Calculated properties

With DFT-HSE06, we obtain for the (110) surface of Ba2CaSeO6 [Fm-3m, No. 225] (8.7 Å thick layer) a conduction band minimum below the vacuum level of 2.75 eV. With DFT-HSE06, we obtain for the (0001) surface of Ni3Sn-type La3Al [P63/mmc] (5.4 Å film) (remark: doubtful: it includes the strain energy of another functional's geometry) a surface energy σ of 0.80 J/m^2. Calculations on the (100) surface of GeSc2Te4 [I-4m2, No. 119] (5.9 Å thick layer) with DFT-r2SCAN yield a surface energy σ of 0.20 J/m^2. With vdW-DF2, we obtain for a (11-20) surface slab of NiCuAl3 (~8 Å thick, outermost Al replaced by In) a workfunction of 4.48 eV.